ordered Hf0.5Zr0.5O2 (P-1, No. 2), titanium at an interstitial site (Ti_i), atomically ordered alloy by G₀W₀@r²SCAN + r²SCAN relaxation energies (remark: a lower state may be missing; less sure for a partly filled d or f shell; a charge may not be stable; the carriers may be the host's own; the host's gap may be too narrow; not converged with the cell's size; not checked against measurements) -> charge-state transition level (1-/2-) referenced to the VBM 5.39 eV
Nb on Zr's site in free-standing monolayer 1T-ZrSe2 by dielectric-dependent range-separated hybrid r²SCAN (remark: depends on the cell's size; such values missed their lab check) -> charge-state transition level (0/1-) referenced to the VBM 1.25 eV, charge-state transition level (0/1-) under the CBM 0.57 eV, CTL (0/-1) w.r.t. vacuum -5.25 eV
beta-Ga2O3 (C2/m), S on O's site next to a vacancy of O, on the O site with 3 Ga neighbours at a mean 1.91 Å and the O site with 3 Ga neighbours at a mean 1.87 Å, net spin 1 μB at charge +1 and 0 μB at charge 0, in a metastable form at charge +1 by DD-r²SCAN (remark: one charge is never the lowest (negative U)) -> charge-state transition level (1+/0) referenced to the VBM 2.77 eV, charge-state transition level (1+/0) under the CBM 2.77 eV
HfSiO4 (I41/amd), La on Hf's site next to Y on Hf's site, in its lowest form at each charge by DD-r²SCAN (remark: not checked against measurements) -> charge-state transition level (1+/0) referenced to the VBM 0.92 eV, pressure coefficient of ε(+1/0) − EV -2 meV/GPa, pressure coefficient of the energy separation from the (+1/0) level up to the CBM 27 meV/GPa
orthorhombic Si2CN4 (Aea2, No. 41), silver substituting for silicon (AgSi) by r²SCAN with HSE06 band edges (remark: less sure for a partly filled d or f shell; the host's gap may be too narrow) -> charge-state transition level (2+/1+) referenced to the VBM 0.87 eV, charge-state transition level (2+/1+) under the CBM 4.90 eV, charge-state transition level (1+/1-) referenced to the VBM 1.61 eV, charge-state transition level (1+/1-) under the CBM 4.17 eV, charge-state transition level (1-/2-) referenced to the VBM 2.45 eV, charge-state transition level (1-/2-) under the CBM 3.32 eV
cubic ordered In0.25Al0.75P (P-43m, No. 215), chlorine at an interstitial site (Cl_i), atomically ordered alloy by DFT-HSE06 (remark: a lower state may be missing; the guest may have taken a host atom's site; a charge may not be stable; the host's gap may be too narrow; this method missed its lab check) -> charge-state transition level (3+/1+) referenced to the VBM 0.02 eV, charge-state transition level (3+/1+) under the CBM 2.38 eV
zincite (ZnO), boron substituting for oxygen (BO) by r²SCAN with HSE06 band edges (remark: an unsure finite-size correction; the host's gap may be too narrow; the carriers probably lie mostly on the host's atoms) -> charge-state transition level (5+/3+) referenced to the VBM 0.52 eV, charge-state transition level (5+/3+) under the CBM 2.02 eV
β-Si3N4, titanium substituting for silicon adjacent to hydrogen at an interstitial site (Ti_Si–H_i), μ_tot(q = +1) = 0 μB, μ_tot(q = 0) = 1 μB, q = 0 in a metastable atomic configuration by DD-r²SCAN -> charge-state transition level (1+/0) referenced to the VBM 3.16 eV, charge-state transition level (1+/0) under the CBM 3.79 eV
calcium ad-atom on a single freestanding sheet of 2H-phase WSe2 by r²SCAN+rVV10 (remark: depends on the cell's size; such values missed their lab check) -> charge-state transition level (0/1-) referenced to the VBM 2.01 eV, charge-state transition level (0/1-) under the CBM -0.31 eV, CTL (0/-1) w.r.t. vacuum -3.33 eV
cubic ordered AlSb0.125As0.875 (F-43m, No. 216), rhenium substituting for aluminum (ReAl), ordered alloy, 16e, local environment 3As+1Sb, average bond 2.49 Å by DD-RSH-CAM (remark: spin-orbit coupling matters here, and is left out; less sure for a partly filled d or f shell; a charge may not be stable) -> charge-state transition level (2+/1+) referenced to the VBM 0.21 eV, charge-state transition level (2+/1+) under the CBM 1.57 eV, charge-state transition level (0/1-) referenced to the VBM 1.76 eV, charge-state transition level (0/1-) under the CBM 0.03 eV
orthorhombic Sb2S3, tungsten substituting for antimony (WSb), Wyckoff 4c, CN = 5 (S), d_avg = 2.70 Å by DFT-HSE06 (remark: spin-orbit coupling matters here, and is left out; less sure for a partly filled d or f shell; a charge may not be stable) -> charge-state transition level (3+/2+) referenced to the VBM 0.73 eV, charge-state transition level (3+/2+) under the CBM 1.11 eV, charge-state transition level (2+/1+) referenced to the VBM 0.91 eV, charge-state transition level (2+/1+) under the CBM 0.93 eV, charge-state transition level (1+/0) referenced to the VBM 1.10 eV, charge-state transition level (1+/0) under the CBM 0.73 eV
Al2SbAs (P-4m2), interstitial O, an ordered alloy by DD-RSH-CAM (remark: not converged with the cell's size; a lower state may be missing; spin-orbit coupling matters here, and is left out; this method missed its lab check) -> charge-state transition level (0/1-) referenced to the VBM 0.43 eV, charge-state transition level (0/1-) under the CBM 1.00 eV